First-principles data

bare Cu(111) surface, reacted GeH2 (split into Ge (on Cu) and 2 × H (on Cu)), adsorbed at an areal density of 1.14/nm²
functional: r2SCAN on r2SCAN+rVV10 geometries
remark: other products may be lower
Φ_(surface+adsorbate): 4.86 eV